formula	symmetry	case	functional	remark	result
Pt6Ni5Si	Cmmm	-	LDA	doubtful: it includes the strain energy of another functional's geometry	formation energy -0.18 eV per atom
Lu2O2Se	P63/mmc	(11-20) surface, 5.6 Å film	vdW-DF-cx	-	electron affinity 2.96 eV
Ga3AlNP3	P3m1, #156	neutral Al_Ga (next to 3 N and 1 P), 32-atom supercell	HSE06	-	computed widest gap near the Fermi level 0.444 eV; computed gap between filled and empty levels 0.444 eV
Cs2VCl4Br2	I4/mmm, #139	Rb_Cs, site fraction 1/8	r2SCAN	-	density of states within about 0.4 eV of the Fermi level 0.159 states/eV per atom; spin polarisation near the Fermi level 98.26 %; net spin moment of the cell 4 μB; largest spin moment on one atom 1.007 μB
Ga6Al9As2P10Sb3	C2, #5	two dopants in close proximity	HSE06	doubtful: the reference from which the result counts may be unsound	interaction energy of the pair (negative for attraction) 0.051 eV
Sn3Ge2Si7	P3m1	neutral Sn vacancy (site 3 of 3), 48-atom cell	r2SCAN	-	computed gap between filled and empty levels 0.000 eV
V5Ru2(100) surface	C2/m, #12	9.3-Å-thick slab	r²SCAN+SOC	-	work function 3.99 eV
Cd2Ta2O7	C2/m	-	r2SCAN	-	median energy of the optical transitions 8.488 eV